Calculated properties

* amorphous Ga2O3, O atom (bonded to 3 Ga; 3.25 Å from the defect) at an O vacancy (charge +2; the missing O was bonded to 3 Ga; nearest metals Ga at 1.6 Å, Ga at 2.5 Å, Ga at 2.7 Å, Ga at 3.2 Å and Ga at 3.3 Å): DFT (r2SCAN) (remark: not checked against measurements; a learned potential made the glass; without the cell's charged background, about 0.2 eV higher per unit of positive charge; with the core hole its sign may differ) initial-state oxygen 1s core-electron binding energy minus its mean value in the film without defects -0.12 eV, initial-state contribution to the O 1s binding energy shift, referenced to the same atom with no defect present -0.32 eV
* α-cristobalite SiO2(101) with 4.9 single silanols per nm², band of the O-H stretch of OH bonded to Si (one mode per cell) at the reacting site before the step O-SiMe3* + MgCp2 → O-Mg(C5H5)* + Si(C5H5)Me3 (earlier: SiMe3(NMe2) binds at O-H and loses NMe2 as HNMe2), 1.6 nm² cell: r2SCAN+rVV10 (remark: such values missed their lab check in r2SCAN+rVV10) harmonic frequency 3783 1/cm, Morse-corrected vibrational frequency 3594 1/cm, harmonic wavenumber with deuterium substituted for hydrogen 2755 1/cm
* gas-phase dissociation Co(CO)2(NO)(thf)⁺ → Co(CO)2(NO)⁺ + THF, thf: tetrahydrofuran: ωB97M-V//ωB97X-D3(BJ) (remark: not checked against measurements; spin-contaminated) E_diss at 0 K 1.63 eV
* reaction ScCp2Cl* → Sc(cyclo[CCHCHCHCH])CpCl* + H* on Al/Sc-terminated Al3Sc(111) precovered with 15.3 Al per nm², 2.03 nm² cell: r2SCAN+rVV10//rev-vdW-DF2 (remark: the same calculation in rev-vdW-DF2 missed its lab check on clean surfaces' barriers; the surface itself rearranges) TS energy vs. gas-phase reactant -0.20 eV
* gaseous TiCp2Cl2, name: dichlorobis(cyclopentadienyl)titanium: G0W0@ωB97X-D3(BJ)//ωB97X-D3(BJ) (remark: not checked against measurements) binding energy of the occupied level numbered 1 from the HOMO, degenerate sets counted once 8.5 eV, binding energy of the occupied level numbered 2 from the HOMO, degenerate sets counted once 8.9 eV, binding energy of the occupied level numbered 3 from the HOMO, degenerate sets counted once 9.2 eV, binding energy of the occupied level numbered 4 from the HOMO, degenerate sets counted once 10.0 eV, binding energy of the occupied level numbered 5 from the HOMO, degenerate sets counted once 10.3 eV, binding energy of the occupied level numbered 6 from the HOMO, degenerate sets counted once 10.8 eV
* protonolysis reaction SiCl2F2(g) + HF(g) → SiClF3(g) + HCl(g): transition-state theory with Eckart tunneling on PW6B95-D3(BJ)//ωB97X-D3(BJ) (remark: the same calculation in ωB97M-V missed its lab check on rates) log10 k at 100 °C (high-pressure limit, k in cm³ molecule⁻¹ s⁻¹) -27.5, log10 k at 200 °C (high-pressure limit, k in cm³ molecule⁻¹ s⁻¹) -24.4, log10 k at 300 °C (high-pressure limit, k in cm³ molecule⁻¹ s⁻¹) -22.4, log10 k at 400 °C (high-pressure limit, k in cm³ molecule⁻¹ s⁻¹) -20.9
* interstitial O near the interface of orthorhombic Hf0.5Zr0.5O2(100) on amorphous Al2O3, 2.4 Å into the amorphous Al2O3 from interface 1, bonded to 4 Al at charge 0, bonded to 3 Al at charge -2: TASK (remark: one site in one model; not converged with the cell's size; the same calculation in HSE06 missed its lab check) position of the 0/-2 level above the valence-band top of orthorhombic Hf0.5Zr0.5O2 1.76 eV
* Cl on O's site in amorphous In-Ga oxide (In:Ga = 3:1), at an O site originally bonded to Ga at 1.89 Å, Ga at 1.98 Å, In at 2.15 Å, In at 2.45 Å: HISS (remark: a learned potential made the glass; not checked against measurements; one site in one model; includes a lasting rearrangement of the glass) reaction energy Er for occupying the vacant O site from ½Cl2 (charge state going from 0 to +1, electron chemical potential at the CBM, negative if downhill) -2.13 eV, reaction energy Er for occupying the vacant O site from ½Cl2 (charge state going from +2 to +1, electron chemical potential at the CBM, negative if downhill) -1.13 eV
* near-interface O vacancy in polar-face SiO2/4H-SiC interface model 3, 3.2 Å into the amorphous SiO2 from interface 1, the Si face, (0001), of 4H-SiC against SiO2, at a site bonded to 2 Si: HISS (remark: one site in one model; a metastable level in HSE06; the same calculation in HSE06 missed its lab check) defect level (+2/+1) above EV of 4H-SiC 1.07 eV
* a-InZnO (In:Zn = 2:1), In atom (bonded to 6 O; 2.68 Å from the defect) at interstitial H (charge +1; as a hydroxyl; nearest metals In at 2.6 Å, In at 2.7 Å, In at 3.0 Å, In at 3.1 Å and In at 3.1 Å): HSE06 on r2SCAN geometries (remark: such values missed their lab check, which had only other elements; a learned potential made the glass; includes a lasting rearrangement of the glass; the sign means little, as η is near 1) ¹¹⁵In quadrupolar coupling constant C_Q 264 MHz
* alpha-Al2O3, Zr(Al)–Zn(Al) center, charge +1, spin 1/2, about C1 symmetry, nucleus: Zn with 5 O at 1.88 to 2.23 Å, part of the defect, 2.41 Å from the atom with the most spin: DD-PBE0 on HSE06 geometries CQ(⁶⁷Zn) 31.8 MHz, spin density integrated over the atom's Voronoi cell 0.017 electrons
* reaction AlH2(hfac)* → AlH(hfac)* + H* on Cu(111), hfac: hexafluoroacetylacetonate: rev-vdW-DF2 (remark: the saddle is mainly another motion than the bond's breaking) Al-H bond length in the transition state (breaking bond) 2.05 Å, imaginary frequency of the transition state (magnitude, rigid slab) 199 1/cm, q_ads(TS), net Bader charge 0.13 e, zero-point energy correction to the forward activation energy -0.02 eV
* the second transition state in the aqueous cleavage of the Si-O bond of Si(OSiH3)F2-OSiH3 (a cluster model of SiO2) by HF2⁻, 4 further explicit waters, etchant at 1 mol/L, associative path; at this point: Si-F forms and H transfer: ωB97M-V/SMD//B3LYP-D4 WBI of the Si–O bond to the leaving group 0.59, intrinsic atomic orbital (IAO) charge on the Si center 1.97 e, IAO charge on the leaving O -1.00 e, Wiberg bond index of the forming Si–F bond 0.10
* Rh(CH2CHCH2)(CO)2* → Rh(CH2CHCH)(CO)2* + H* on Rh(100): r2SCAN+rVV10//rev-vdW-DF2 (remark: this method puts whole depositions too far uphill) energy of reaction with all species adsorbed separately -0.26 eV
* the reaction AlH3(N(CH3)3)* → AlH3* + N(CH3)3* on Al/Ru-terminated RuAl(110): optB88-vdW//rev-vdW-DF2 (remark: this method puts whole depositions too far uphill) energy of reaction with all species adsorbed separately 0.15 eV
* CH2CCH2 adsorbed on Hf/N-terminated HfN(100): r2SCAN+rVV10//rev-vdW-DF2 (remark: the same calculation in rev-vdW-DF2 missed its lab check) chemisorption or physisorption energy (negative if bound) -2.50 eV, formation energy referenced to gas-phase CH4 and H2 2.70 eV